We ran WC on W$_2$NbTa [#12] (ordered C2/m structure with 44% unlike-atom pairs) and found that its electronic density of states near the Fermi level (within about 0.4 eV) is 0.711 states/eV per atom.
When cubic CsO$_4$Cl [#216] (under biaxial strain of +2.4% in the (001) plane) is calculated with DFT-LDA, the min. optical phonon freq. at Γ (imag. as negative) is 43.48 1/cm.
When Zr$_3$HfS$_8$ [#1] (-1.6% uniaxial deformation along [100]) is calculated with CHGNet 0.3.0 (machine-learned potential), the strain-induced change in total energy is 0.719 meV per atom and the tension-positive uniaxial stress is -0.631 GPa.
We ran GFN1-xTB (tight binding) on W$_4$S$_3$Se$_4$Te [#8] (+1.6% uniaxial deformation along [010]) (remark: doubtful: it relaxed to a cell whose proportions differ from the given one's by over 8%) and found that its CBM effective mass is 0.69 m₀.
We ran HSE06@PBE on a 2D form of GaInSSe (uniaxially strained in-plane by +4.8%, normal to a shortest lattice vector) and found that its calculated direct band gap is 1.884 eV.
We ran DFT (PBE) on a 2D form of MoSTe and found that its average two-dimensional elastic modulus E$_{2D}$ is 100.4 N/m.
When NbTi3O8 [Immm] (-1.5% biaxial strain in the (001) plane, other dimensions held) is calculated with GFN1-xTB (tight binding) (remark: doubtful: the average over energy may be far from the value at the Fermi level itself, and can even change the other way), the electronic density of states near the Fermi level (within about 0.4 eV) is 0.389 states/eV per atom.
We ran HSE06 hybrid DFT on a sheet of SnSe2 and found that its calculated bandgap energy is 1.44 eV.
We ran DFT (PBEsol) on PbCs$_2$BrI$_5$ [#107] and found that its average volume per atom is 42.3 Å^3/atom.
We ran DFT (PBE) on Sn$_2$CdO$_5$ [#63] (under biaxial strain of -1.5% in the (001) plane) and found that its unit cell dimension a is 3.920 Å, its cell parameter along the b axis is 10.70 Å, its c is 10.99 Å, its ρ is 6.194 g/cc, its avg. NN distance r$_{NN}$ is 2.059 Å and its minimum distance from Cd to its nearest neighbors is 2.157 Å.
We ran DFT (PBE) on HfNbV₂O₈ [P2, no. 3] and found that its calculated bandgap energy is 0.00 eV.
When GaInN$_2$ [#115] is calculated with SevenNet-l3i5+D3(BJ) (machine-learned potential) (remark: without LO-TO splitting), the top zone-centre optical mode is 610 1/cm.
We ran DFT-LDA on VSe2 [P-3m1] (remark: not the ground state) and found that its net spin moment is 0.00 μ_B/atom.
We ran r2SCAN meta-GGA on CuKH$_3$ [#140] (under biaxial strain of +3% in the (001) plane) and found that its average volume per atom is 12.2 Å^3/atom.
We ran DFT (PBEsol) on NbHf$_5$C$_2$N$_4$ [#164] and found that its formation enthalpy is -1.62 eV atom⁻¹.
When SnGaFe$_6$ [#123] is calculated with DFT (PBEsol), the electronic density of states near the Fermi level (within about 0.2 eV) is 0.533 states/eV per atom, the spin polarization near E$_F$ is -66.89 % and the highest spin moment of any atom is 2.320 Bohr magnetons.